Formula	System	Theory	Quadrupole coupling eQVzz/h of ⁶⁷Zn [MHz]	Field-gradient asymmetry η	Net spin on the atom (in its Voronoi cell) [electrons]	Net d spin on the atom (in its PAW sphere) [electrons]
zinc oxide ZnO	Cu atom occupying a Zn lattice site adjacent to a missing O atom (Cu_Zn–v_O), charge +2, spin 1/2, about Cs symmetry, nucleus: Zn with 4 O at 1.96 to 2.02 Å, 3.09 Å from the atom with the most spin, mean of 2 alike	HSE	6.80	0.29	0.001	0.001